DFT results

Task: estimate the DFT (LDA) result for a neutral germanium vacancy defect (Vac_{Ge}) in GeSi2N4 (Imma, orthorhombic) (56-site supercell) (remark: doubtful: the moment doesn't fit the electron count, so bands are partly filled on this k-mesh).
Answer: net μ_spin per cell 1.784 μB and max. atomic spin moment ms 0.127 μB

Task: estimate the DFT-PBE result for a neutral gallium vacancy defect (Vac_{Ga}) in calcite-type gallium borate (R-3c, rhombohedral) (40-site supercell).
Answer: net μ_spin per cell 3 μB and max. atomic spin moment ms 0.193 μB